Simulation summary

compound & case & functional & remark & backward barrier from the surface-bound products [eV] \\
\hline
(100) surface of Si$_{0.5}$Ge$_{0.5}$ in the 2×1 reconstruction with one Cl at each end of every dimer & etch step (*Si)SiCl3 → *SiCl + SiCl2(g) (SiCl2 leaving; once the site has reacted with 2 Cl2), at the Si that starts bonded to Cl at 2.05, Cl at 2.05, Cl at 2.06 and Si at 2.46 Å, whose 2.06 Å bond breaks, whose 2.46 Å bond breaks, 1.22 nm² cell & HSE06-D3(BJ)//r2SCAN+rVV10 & r2SCAN+rVV10 missed its lab check on barriers; includes the strain of a crowded layer; may include the relief of strain in an etched pit; one random arrangement of the alloy & 0.12 \\
hydroxylated monoclinic ZrO2(-111), with 2.3 terminal OH, 2.3 bridging OH and 2.3 H2O per nm² & etch step *Zr + *OH + HF(g) + HF(g) → *Zr-F + HF(g) + H2O(g) (HF turning OH into H2O, with a second HF as the proton's relay), 1.33 nm² cell & rev-vdW-DF2//r2SCAN+rVV10 & not checked against measurements; a higher saddle may lie on the way; a lower path may exist; the product is barely a minimum; the saddle covers only a later part of the step; the saddle covers only part of the step & 0.03 \\